DFT results

1. P-4m2 InAlP2 with 6.8×10²⁰ Sn atoms/cm³ occupying 6.25% of the Al positions, chemically ordered alloy, periodic neutral impurities, r2SCAN lattice of the undoped host, spin-orbit coupling neglected: LAK on r²SCAN geometries (remark: not checked against measurements) calculated band centre of the majority-spin Sn s impurity band in the band gap above the VBM 2.00 eV, calculated majority-spin Sn s gap-level bottom above the VBM 1.87 eV, calculated top of the majority-spin Sn s impurity band in the band gap, measured from the valence band maximum 2.09 eV, occupancy of the majority-spin Sn s-like gap state 100 %, fraction of the majority-spin Sn s in-gap state localized on Sn 30 %